Simulation summary

formula & system & functional & remark & net growth per cycle (GPC) of Rh at 100 °C [atoms/nm²] & net growth per cycle (GPC) of Rh at 200 °C [atoms/nm²] & net growth per cycle (GPC) of Rh at 300 °C [atoms/nm²] & net growth per cycle (GPC) of Rh at 400 °C [atoms/nm²] \\
\hline
rhodium thermal ALD on the Rh(111) surface by alternating RhH(CO)$_{4}$ and HCHO pulses & doses: 10 Pa for 2 s then 100 Pa for 10 s, with 5 s purges & a mean-field microkinetic model on r2SCAN+rVV10//rev-vdW-DF2 (worse than guessing on published processes) & this model missed its lab check; the model has no sink for the precursor's carbon, so any that stays limits growth; the slab's lower magnetic state isn't used; unlimited, CVD-like growth from an endless supply of gas, with solid C favoured & 0.71 & 640 & 73000 & 140000 \\